{"compound": "Bi₂InSbTe₃Se₃", "space_group": "Cm", "method": "PBE+D3(BJ)", "enthalpy of formation [eV/atom]": -0.28}
{"compound": "anticotunnite Na₂S(001) surface", "system": "4.2 Å film", "method": "DFT (PBEsol)", "electron affinity χ [eV]": 1.37}
{"compound": "Fe₄Ni(001) surface", "space_group": "I4/mmm", "system": "7.1 Å film", "method": "EAM (force field)", "surface energy σ [J m-2]": 1.73}
{"compound": "TiSSe", "system": "neutral selenium-site vacancy in a sheet, 36-atom cell", "method": "hybrid DFT (HSE06)", "M_tot per cell [Bohr magnetons]": 1.996, "largest on-site spin moment [Bohr magnetons]": 0.339}